First-principles data

## Si(OH)3-C6H5 cluster (modelling a low-k film, as deposited or after a plasma) undergoing Si-C bond cleavage by OH⁻ in water, 3 further explicit waters, etchant at 1 mol/L, associative path
LC-ωPBE-D3(BJ)/SMD//B3LYP-D4 results
remark: this method missed its lab check; the change with temperature is unreliable; B3LYP-D4 and ωB97M-V disagree, so the saddle may be misplaced
log10 of the Eyring rate per bond in s⁻¹ (80 °C, 1 mol/L of etchant): -6.6

## Zr–O bond cleavage in Zr(OH)2F-OZr(OH)3 (a cluster model of ZrO2) by OH⁻ in aqueous solution, 3 further explicit waters, etchant at 1 mol/L, hydrolysis
LC-ωPBE-D3(BJ)/SMD//B3LYP-D4 results
remark: this method missed its lab check; the change with temperature is unreliable; the metal has fewer neighbors than in many solids, so may react far more easily than its film; the metal may hold too few waters; ωB97M-V's barriers on metals are below measured ones; forms with a further bridge, which can be much lower, were left out
log10 of the Eyring rate per bond in s⁻¹ (80 °C, 1 mol/L of etchant): 5.0

## rupture of the Nb–N linkage of NbO(OH)2-NHNbO(OH)2, a molecular model of the oxidised niobium nitride surface, by the F⁻ anion in aqueous medium, 3 further explicit waters, etchant at 1 mol/L, a path on which the metal first binds the new group
ωB97M-V/C-PCM//B3LYP-D4 results
remark: this method missed its lab check; the change with temperature is unreliable; the metal has fewer neighbors than in many solids, so may react far more easily than its film; the metal may hold too few waters; ωB97M-V's barriers on metals are below measured ones; forms with a further bridge, which can be much lower, were left out
log10 of the Eyring rate per bond in s⁻¹ (80 °C, 1 mol/L of etchant): 10.6

## aqueous V-O scission with H2O2 as the etching species (no O-O cleavage, VO(OH)2-OVO(OH)2 cluster for V2O5), 3 further explicit waters, etchant at 1 mol/L, a path on which the metal first binds the new group
ωB97M-V/SMD//B3LYP-D4 results
remark: this method missed its lab check; the change with temperature is unreliable; the metal has fewer neighbors than in many solids, so may react far more easily than its film; the metal may hold too few waters; ωB97M-V's barriers on metals are below measured ones; forms with a further bridge, which can be much lower, were left out
log10 of the Eyring rate per bond in s⁻¹ (80 °C, 1 mol/L of etchant): 4.8

## Si–Si cleavage through H3PO4-assisted water attack on SiH(OH)2-SiH3 (a molecular model of silicon) in aqueous solution, 3 further explicit waters, etchant at 1 mol/L, direct path with no adduct
ωB97M-V/C-PCM//B3LYP-D4 results
remark: this method missed its lab check; the change with temperature is unreliable
log10 of the Eyring rate per bond in s⁻¹ (80 °C, 1 mol/L of etchant): -4.0
log10 of the Eyring rate per bond in s⁻¹ (160 °C, 1 mol/L of etchant): -2.8

## Si–Ge bond cleavage in SiH2(GeH3)-GeH3 (a cluster model of SiGe) by OH⁻ in aqueous solution, no further explicit waters, etchant at 1 mol/L, associative path
DLPNO-CCSD(T)/CBS//B3LYP-D4 plus ωB97M-V/SMD solvation results
remark: this method missed its lab check; the change with temperature is unreliable; with so few waters the barrier may be far off; ωB97M-V's barriers for Ge and SiGe are far above those from measured etch rates
log10 of the Eyring rate per bond in s⁻¹ (80 °C, 1 mol/L of etchant): 7.2

## Si(OH)F2-CH3 + H2O2 reaction in water (Si–C bond oxidation, low-k OSG cluster model), 3 further explicit waters, etchant at 1 mol/L, multistep oxidation
PBE0-D3(BJ)/SMD//B3LYP-D4 results
remark: this method missed its lab check; the change with temperature is unreliable
log10 of the Eyring rate per bond in s⁻¹ (80 °C, 1 mol/L of etchant): -7.7

## aqueous oxidation of the Ge-Ge bond of GeH-Ge at a corner of a ten-atom cage cut from germanium and capped with H, as on a (111) face (a cluster model of germanium) by HO2⁻, 3 further explicit waters, etchant at 1 mol/L, multistep oxidation
ωB97M-V/C-PCM//B3LYP-D4 results
remark: this method missed its lab check; the change with temperature is unreliable; ωB97M-V's barriers for Ge and SiGe are far above those from measured etch rates
log10 of the Eyring rate per bond in s⁻¹ (80 °C, 1 mol/L of etchant): -4.6

## aqueous HF etch reaction that breaks the In-O bond of [In(OH)3-OSi(OH)3]⁻ (In-silicate model cluster), 3 further explicit waters, etchant at 1 mol/L, a path on which the metal first binds the new group
r²SCAN-D4/SMD//B3LYP-D4 results
remark: this method missed its lab check; the change with temperature is unreliable; the metal has fewer neighbors than in many solids, so may react far more easily than its film; the metal may hold too few waters; ωB97M-V's barriers on metals are below measured ones; forms with a further bridge, which can be much lower, were left out
log10 of the Eyring rate per bond in s⁻¹ (80 °C, 1 mol/L of etchant): 9.6

## the aqueous cleavage of the Si-N bond of SiF3-NHSiH3 (a cluster model of silicon nitride) by HF, 6 further explicit waters, etchant at 1 mol/L, associative path
PBE0-D3(BJ)/SMD//B3LYP-D4 results
remark: this method missed its lab check; the change with temperature is unreliable; ωB97M-V's Si-N barriers are far below those from measured etch rates
log10 of the Eyring rate per bond in s⁻¹ (80 °C, 1 mol/L of etchant): 5.9

## the aqueous cleavage of the Sn-O bond of Sn(OH)2F-OSn(OH)3 (a cluster model of SnO2) by H2O2 (keeping its O-O bond), 3 further explicit waters, etchant at 1 mol/L, a path on which the metal first binds the new group
LC-ωPBE-D3(BJ)/SMD//B3LYP-D4 results
remark: this method missed its lab check; the change with temperature is unreliable; the metal has fewer neighbors than in many solids, so may react far more easily than its film; the metal may hold too few waters; ωB97M-V's barriers on metals are below measured ones; forms with a further bridge, which can be much lower, were left out
log10 of the Eyring rate per bond in s⁻¹ (80 °C, 1 mol/L of etchant): 5.6

## aqueous cleavage of the Si-O bond of Si(OH)3-OGe(OH)3 (a cluster model of SiGe's oxide) by two HF, 3 further explicit waters, etchant at 1 mol/L, its parts already together, associative path
LC-ωPBE-D3(BJ)/SMD//B3LYP-D4 results
remark: this method missed its lab check; the change with temperature is unreliable; a lower path may exist
log10 of the Eyring rate per bond in s⁻¹ (80 °C, 1 mol/L of preassociated etchant): 2.6

## rupture of the Mo–N linkage of MoO2(OH)-NHMoO2OH, a molecular model of the oxidised molybdenum nitride surface, by the F⁻ anion in aqueous medium, 3 further explicit waters, etchant at 1 mol/L, a path on which the metal first binds the new group
LC-ωPBE-D3(BJ)/SMD//B3LYP-D4 results
remark: this method missed its lab check; the change with temperature is unreliable; the metal has fewer neighbors than in many solids, so may react far more easily than its film; the metal may hold too few waters; ωB97M-V's barriers on metals are below measured ones; forms with a further bridge, which can be much lower, were left out
log10 of the Eyring rate per bond in s⁻¹ (80 °C, 1 mol/L of etchant): 9.2

## H3PO4-induced splitting of WO2(OH)-OWO2OH (WO3 model cluster) at its W–O bond under aqueous conditions, 2 further explicit waters, etchant at 1 mol/L, a path on which the metal first binds the new group
r²SCAN-D4/SMD//B3LYP-D4 results
remark: this method missed its lab check; the change with temperature is unreliable; the metal has fewer neighbors than in many solids, so may react far more easily than its film; the metal may hold too few waters; ωB97M-V's barriers on metals are below measured ones; forms with a further bridge, which can be much lower, were left out
log10 of the Eyring rate per bond in s⁻¹ (80 °C, 1 mol/L of etchant): 7.9
log10 of the Eyring rate per bond in s⁻¹ (160 °C, 1 mol/L of etchant): 8.8

## NH3-promoted Si–N hydrolysis of the silicon nitride model cluster Si(NHSiH3)2(NH2)-NHSiH3 in water, 3 further explicit waters, etchant at 1 mol/L, associative path
LC-ωPBE-D3(BJ)/SMD//B3LYP-D4 results
remark: this method missed its lab check; the change with temperature is unreliable; ωB97M-V's Si-N barriers are far below those from measured etch rates
log10 of the Eyring rate per bond in s⁻¹ (80 °C, 1 mol/L of etchant): 1.6

## HF-induced splitting of AlCl2(H2O)-PH2 (AlP model cluster) at its Al–P bond under aqueous conditions, 3 further explicit waters, etchant at 1 mol/L, a path on which the metal first binds the new group
PBE0-D3(BJ)/SMD//B3LYP-D4 results
remark: this method missed its lab check; the change with temperature is unreliable; the metal has fewer neighbors than in many solids, so may react far more easily than its film; the metal may hold too few waters; ωB97M-V's barriers on metals are below measured ones
log10 of the Eyring rate per bond in s⁻¹ (80 °C, 1 mol/L of etchant): 4.6

## Si–O bond cleavage in Si(OH)2F-OSi(OH)3 (a cluster model of SiO2) by F⁻ in aqueous solution, 6 further explicit waters, etchant at 1 mol/L, associative path
ωB97M-V/C-PCM//B3LYP-D4 results
remark: this method missed its lab check; the change with temperature is unreliable
log10 of the Eyring rate per bond in s⁻¹ (80 °C, 1 mol/L of etchant): 4.1

## H3PO4-induced splitting of SiF3-OSi(OH)3 (SiO2 model cluster) at its Si–O bond under aqueous conditions, 2 further explicit waters, etchant at 1 mol/L, associative path
r²SCAN-D4/SMD//B3LYP-D4 results
remark: this method missed its lab check; the change with temperature is unreliable; a lower path may exist
log10 of the Eyring rate per bond in s⁻¹ (80 °C, 1 mol/L of etchant): 5.5
log10 of the Eyring rate per bond in s⁻¹ (160 °C, 1 mol/L of etchant): 4.7

## the aqueous oxidation of the Si-Si bond of Si(OH)3-Si(SiH3)2GeH3 (a cluster model of SiGe) by H2O2, 3 further explicit waters, etchant at 1 mol/L, multistep oxidation
ωB97M-V/C-PCM//B3LYP-D4 results
remark: this method missed its lab check; the change with temperature is unreliable
log10 of the Eyring rate per bond in s⁻¹ (80 °C, 1 mol/L of etchant): -4.6

## Al–N bond cleavage in Al(OH)F(H2O)-NHAl(OH)2(H2O) (a cluster model of AlN) by HF2⁻ in aqueous solution, 3 further explicit waters, etchant at 1 mol/L, a path on which the metal first binds the new group
LC-ωPBE-D3(BJ)/SMD//B3LYP-D4 results
remark: this method missed its lab check; the change with temperature is unreliable; rough, as its top isn't a saddle; the metal has fewer neighbors than in many solids, so may react far more easily than its film; the metal may hold too few waters; ωB97M-V's barriers on metals are below measured ones; forms with a further bridge, which can be much lower, were left out
log10 of the Eyring rate per bond in s⁻¹ (80 °C, 1 mol/L of etchant): 6.3

## peroxyacetic acid oxidation of the Ge-Ge bond in GeH(GeH3)(SiH3)-GeH3, a cluster model of SiGe, in water, 3 further explicit waters, etchant at 1 mol/L, one-step oxidation
PBE0-D3(BJ)/SMD//B3LYP-D4 results
remark: this method missed its lab check; B3LYP-D4 and ωB97M-V disagree, so the saddle may be misplaced; ωB97M-V's barriers for Ge and SiGe are far above those from measured etch rates
log10 of the Eyring rate per bond in s⁻¹ (25 °C, 1 mol/L of etchant): -9.9

## Ge(OH)F2-GeH3 + F⁻ reaction in water (Ge-Ge cleavage, Ge cluster model), 3 further explicit waters, etchant at 1 mol/L, associative path
PBE0-D3(BJ)/SMD//B3LYP-D4 results
remark: this method missed its lab check; the change with temperature is unreliable; B3LYP-D4 and ωB97M-V disagree, so the saddle may be misplaced; ωB97M-V's barriers for Ge and SiGe are far above those from measured etch rates
log10 of the Eyring rate per bond in s⁻¹ (80 °C, 1 mol/L of etchant): -10.1

## Hf–O bond cleavage in Hf(OH)3-OHf(OH)3 (a cluster model of HfO2) by HF2⁻ in aqueous solution, 4 further explicit waters, etchant at 1 mol/L, a path on which the metal first binds the new group
ωB97M-V/C-PCM//B3LYP-D4 results
remark: this method missed its lab check; the change with temperature is unreliable; the metal has fewer neighbors than in many solids, so may react far more easily than its film; the metal may hold too few waters; ωB97M-V's barriers on metals are below measured ones; forms with a further bridge, which can be much lower, were left out
log10 of the Eyring rate per bond in s⁻¹ (80 °C, 1 mol/L of etchant): 5.4

## oxidation of the Si-Si bond in the silicon cluster model Si(SiH3)F2-SiH3 by H2O2 in aqueous solution, 2 further explicit waters, etchant at 1 mol/L, multistep oxidation
DLPNO-CCSD(T)/CBS//B3LYP-D4 plus ωB97M-V/SMD solvation results
remark: this method missed its lab check; the change with temperature is unreliable
log10 of the Eyring rate per bond in s⁻¹ (80 °C, 1 mol/L of etchant): -0.5

## the aqueous cleavage of the Si-As bond of SiH2(OH)-AsH2 (a cluster model of arsenic-doped silicon) by F⁻ with NH4⁺, 3 further explicit waters, etchant at 1 mol/L, its parts already together, associative path
LC-ωPBE-D3(BJ)/SMD//B3LYP-D4 results
remark: this method missed its lab check; the change with temperature is unreliable
log10 of the Eyring rate per bond in s⁻¹ (80 °C, 1 mol/L of preassociated etchant): 4.8

## aqueous cleavage of the Al-O bond of [Al(OH)3-OSi(OH)3]⁻ (a cluster model of a silicate of Al) by water, 3 further explicit waters, in pure water, hydrolysis
ωB97M-V/C-PCM//B3LYP-D4 results
remark: this method missed its lab check; the change with temperature is unreliable; the metal has fewer neighbors than in many solids, so may react far more easily than its film; the metal may hold too few waters; ωB97M-V's barriers on metals are below measured ones; forms with a further bridge, which can be much lower, were left out
log10 of the Eyring rate per bond in s⁻¹ (80 °C, in pure water): 4.0
log10 of the Eyring rate per bond in s⁻¹ (160 °C, in pure water): 3.9

## wet-etch step in which HF and H3O⁺ in water jointly break the In-N bond of the InN cluster model In(OH)F(H2O)-NHIn(OH)2(H2O), 3 further explicit waters, etchant at 1 mol/L, its parts already together, a path on which the metal first binds the new group
LC-ωPBE-D3(BJ)/SMD//B3LYP-D4 results
remark: this method missed its lab check; the change with temperature is unreliable; the metal has fewer neighbors than in many solids, so may react far more easily than its film; the metal may hold too few waters; ωB97M-V's barriers on metals are below measured ones; forms with a further bridge, which can be much lower, were left out
log10 of the Eyring rate per bond in s⁻¹ (80 °C, 1 mol/L of preassociated etchant): 1.0

## SiF3-CF3 cluster (modelling a low-k film, as deposited or after a plasma) undergoing Si-C bond cleavage by HF2⁻ in water, 3 further explicit waters, etchant at 1 mol/L, associative path
LC-ωPBE-D3(BJ)/SMD//B3LYP-D4 results
remark: this method missed its lab check; the change with temperature is unreliable
log10 of the Eyring rate per bond in s⁻¹ (80 °C, 1 mol/L of etchant): -4.2

## oxidation of the Al–As bond in the AlAs cluster model Al(OH)2(H2O)-AsH2 by H2O2 in aqueous solution, 3 further explicit waters, etchant at 1 mol/L, multistep oxidation
LC-ωPBE-D3(BJ)/SMD//B3LYP-D4 results
remark: this method missed its lab check; the change with temperature is unreliable; the metal has fewer neighbors than in many solids, so may react far more easily than its film; the metal may hold too few waters; ωB97M-V's barriers on metals are below measured ones
log10 of the Eyring rate per bond in s⁻¹ (80 °C, 1 mol/L of etchant): 0.8

## aqueous oxidation of the Ge-Ge bond of Ge(OH)2-Ge on an edge of a ten-atom cage cut from germanium and capped with H, as on a (100) face (a cluster model of germanium) by HO2⁻, 3 further explicit waters, etchant at 1 mol/L, multistep oxidation
r²SCAN-D4/SMD//B3LYP-D4 results
remark: this method missed its lab check; the change with temperature is unreliable; ωB97M-V's barriers for Ge and SiGe are far above those from measured etch rates
log10 of the Eyring rate per bond in s⁻¹ (80 °C, 1 mol/L of etchant): 6.7

## aqueous-phase Si–N bond cleavage of Si(OSiH3)3–NHSiH3 (silicon oxynitride cluster) by HF2⁻ in the presence of NH4⁺, 3 further explicit waters, etchant at 1 mol/L, its parts already together, associative path
PBE0-D3(BJ)/SMD//B3LYP-D4 results
remark: this method missed its lab check; the change with temperature is unreliable; ωB97M-V's Si-N barriers are far below those from measured etch rates
log10 of the Eyring rate per bond in s⁻¹ (80 °C, 1 mol/L of preassociated etchant): 2.4

## hydrolytic cleavage of the silicon–oxygen bond of the SiGe model compound SiH2(GeH3)-OH facilitated by aqueous H3PO4, 3 further explicit waters, etchant at 1 mol/L, associative path
ωB97M-V/C-PCM//B3LYP-D4 results
remark: this method missed its lab check; the change with temperature is unreliable
log10 of the Eyring rate per bond in s⁻¹ (80 °C, 1 mol/L of etchant): 1.0
log10 of the Eyring rate per bond in s⁻¹ (160 °C, 1 mol/L of etchant): 1.5